Computed values

* cassiterite (SnO₂), Ca_Sn defect, total spin moment of 2 μB in the +2 charge state and 3 μB in the +1 charge state, with a metastable structure in the +2 charge state: HSE06 hybrid DFT (remark: may be a broken-symmetry spin state; the spin is unsure; one charge would lose its carrier to a band; such energies were too low in their lab check) E_em for electron capture at q = +2 (vertical, if radiative) 1.80 eV, E_opt (vertical), hole photoionization to the valence band from charge +2 1.06 eV
* the aqueous equilibrium [WO3(H3SiO4)]⁻ + H4SiO4 ⇌ [WO2(H3SiO4)2(OH)]⁻, ligand, in any protonation state: silicate: ωB97M-V/SMD//B3LYP-D4 with no outer waters (remark: not checked against measurements, and ωB97M-V/SMD's mean absolute error on binding constants is 9.3 log units) base-10 logarithm of the equilibrium constant at 25 °C -0.2, standard reaction free energy ΔG° at 25 °C 1.3 kJ/mol
* loss of one Cl atom from adsorbed Al(CH₃)Cl to the surface, forming Al(CH₃)* and Cl*, on Al-terminated Ni₂Al₃(101̄1): RPBE//rev-vdW-DF2 (remark: this method puts whole depositions too far uphill) reaction energy relative to isolated adsorbed species, without coadsorbate interactions -0.53 eV
* CHCHCCHC on η2-CuAl(001), Al/Cu termination, axes chosen so that b < c < a: r²SCAN+rVV10//rev-vdW-DF2 (remark: the same calculation in rev-vdW-DF2 missed its lab check) E_f (vs. CH₄(g), H₂(g)) 7.77 eV
* atomic H adsorbed on Ni/Si-terminated NiSi(111) precovered with 1.9 Me-amd per nm², 1.54 nm² cell, Me-amd: N,N'-dimethylacetamidinate: rev-vdW-DF2 (remark: the search may have missed a lower arrangement of the layer) net charge of the adsorbed species by Bader analysis -0.65 e, work function shift upon adsorption 0.00 eV, maximum harmonic vibrational wavenumber of the adsorbate 1990 cm-1
* TiB₂ (space group #191), Cdᵢ migration: RPBE on r²SCAN geometries (remark: not checked against measurements; may not be converged with the cell's size) dissolution energy of Cd at the rate-limiting saddle point (reference: bulk cadmium) 15.40 eV
* missing O atom with 2 H atoms added, near the boundary of amorphous ZrO₂ on amorphous Al₂O₃, at a depth of 0.1 Å in amorphous Al₂O₃ from interface 1: r2SCAN meta-GGA (remark: one site in one model; includes a wider rearrangement of the stack; a lower structure may be missing; the passivant doesn't stay bonded at the defect; not checked against measurements) binding energy against dissociation into 2 free H atoms (positive = bound), at E_F = E_V of amorphous ZrO₂ 9.33 eV, −ΔE for the capture of 2 free H atoms, E_F at midgap of a-ZrO₂ 5.34 eV
* pristine (110) face of NiAl, ordered monolayer of the thiol C6H5F9S (R-SH → RS* + ½ H2, R = 1H,1H,2H,2H-perfluorohexyl), molecular coverage 2.89 nm⁻², 1 per periodic cell: rev-vdW-DF2 (remark: this kind of calculation missed its lab check) ML thickness (top atom of uncoated substrate to top atom of film, leaving out H) 7.7 Å
* product complex of the gas-phase reaction Al(CH3CH(CH3)O)(CH3)2 + Si(NH2)(OSiH3)3 → Al(CH3CH(CH3)O)(CH3)(NH2) + Si(CH3)(OSiH3)3, singlet; second reactant: a molecular model of an amino group on oxide; surface modeled: silicon oxynitride: ωB97M-V//ωB97X-D3(BJ) (remark: not checked against measurements) H − H(separated reactants) at 298 K -126.7 kJ/mol
* gas-phase reaction ScBr₃ + CH₃CH₂OH → Sc(CH₃CH₂O)Br₂ + HBr: collision-limit rate theory on ωB97M-V//ωB97X-D3(BJ) (remark: this method missed its lab check on rates; no saddle was found, and the real rate may be far lower; the pair may be trapped as a complex) upper bound on log10(k_∞/cm³ molecule⁻¹ s⁻¹) at 100 °C -10.5, upper bound on log10(k_∞/cm³ molecule⁻¹ s⁻¹) at 200 °C -10.4, upper bound on log10(k_∞/cm³ molecule⁻¹ s⁻¹) at 300 °C -10.3, upper bound on log10(k_∞/cm³ molecule⁻¹ s⁻¹) at 400 °C -10.2
* amorphous SiO₂ with a surface OH density of 4.1 nm⁻², etch step (*O)2SiF2 + HCl(g) + NH3(g) → (*O)SiClF2 + *OH + NH3(g) (HCl breaking the Si-O back bond, with NH3 as the proton's relay; once the site has reacted with 1 HF), site: Si, initial bonds: F 1.57 Å, F 1.58 Å, O 1.60 Å, O 1.61 Å, bond broken: 1.61 Å, cell area: 1.45 nm²: rev-vdW-DF2//r²SCAN+rVV10 (remark: not checked against measurements; one patch of a glass that a learned potential made; one site of one small amorphous model; the surface is metastable, as it has a lower form) E_rxn (non-interacting products minus non-interacting reactants) -0.10 eV
* AlOs (space group #221), Ga diffusion via vacancies, at an Al lattice site with a paired Al vacancy, rich limits bounded by the pure elements or by spontaneously forming vacancies, no competing compounds included: r2SCAN meta-GGA (remark: this method missed its lab check; an upper bound; diffusion in real samples may be far faster) Q with thermal equilibrium vacancies (Os-rich limit) 6.07 eV, Q with thermal equilibrium vacancies (Al-rich limit) 6.96 eV
* HfCp(NMe2)3 adsorbed on bare Pd(111), coverage 0.95 per nm², intact: rev-vdW-DF2 (remark: the same calculation in r2SCAN+rVV10 missed its lab check) ΔE_ads (negative means binding) -2.34 eV
* isolated cobalt adatom on the (110) surface of tantalum subjected to 1.5% tensile biaxial strain: transition-state theory on PBEsol with r²SCAN+rVV10's prefactor (remark: not checked against measurements; functionals disagree on its spin) single-path hopping rate in the most favourable direction at 25 °C 140 s⁻¹, single-path hopping rate in the most favourable direction at 100 °C 16000 s⁻¹, single-path hopping rate in the most favourable direction at 250 °C 3.7e+06 s⁻¹, single-path hopping rate in the most favourable direction at 400 °C 7.4e+07 s⁻¹
* an extra W atom in amorphous SiO2 of ordinary density, built by bond switching, charge 0, mean over cells: r2SCAN meta-GGA (remark: not checked against measurements; the glass is a bond-switching model; a lower path may be missing; an electronic state is unsure) migration barrier over 10 Å from the lowest-energy site 3.63 eV
* 4H-SiC(0001), with one OH on each top Si atom, ordered monolayer of the aminosilane C16H21NSi (O-H* + R-SiMe2(NMe2) → O-SiMe2R* + HNMe2, R = biphenyl-4-yl), 3.05 molecules per nm², 2 per cell: rev-vdW-DF2 (remark: this kind of calculation missed its lab check; on the hexagonally stacked one of this polytype's two terraces; such changes were mostly too negative; the uncoated slab has two close forms, which differ in work function) work function shift ΔΦ on coating (vacuum-level step, excluding band bending) -0.30 eV